Computed values

single W vacancy in suspended monolayer 2H-WSe₂ subjected to 4% equibiaxial tension; r2SCAN+rVV10 (remark: not checked against measurements); ΔHf(q = 0) vs bcc W: 4.70 eV; neutral defect formation energy (W-rich): 4.70 eV; neutral defect formation energy (Se-rich): 3.22 eV
Os substitutional at the Mo site of freestanding single-layer 2H-MoS₂; r2SCAN+rVV10 (remark: a lower bound, as the guest's own compounds aren't counted; not checked against measurements); defect formation energy in the neutral charge state, Mo-rich limit, hcp Os reference: 3.44 eV; defect formation energy in the neutral charge state, S-rich limit, hcp Os reference: 0.66 eV